PdSn (space group P63/mmc)
functional: r2SCAN meta-GGA
remark: without LO-TO splitting
highest optical phonon frequency at Γ: 215 cm^-1

Nb3NiMo4 (space group P4/mmm)
functional: HSE06 hybrid DFT
calculated electronic band gap: 0.00 eV

Cu4Sn (space group I4/m)
functional: HSE06 hybrid DFT
electronic density of states near the Fermi level (within about 0.4 eV): 0.201 states/eV per atom
highest Γ-point phonon frequency of the simulation cell: 192.6 cm^-1

Hf6Nb2WIn3 (space group Cmmm)
functional: DFT (PBEsol)
electronic density of states near the Fermi level (within about 0.4 eV): 0.808 states/eV per atom
G_H: 57.86 GPa
Young's modulus (Voigt–Reuss–Hill average): 150.4 GPa
Hill-averaged Poisson ratio: 0.299
longitudinal sound velocity v_l (polycrystalline): 4.047 km/s
transverse wave speed c_T in a polycrystalline solid: 2.165 km/s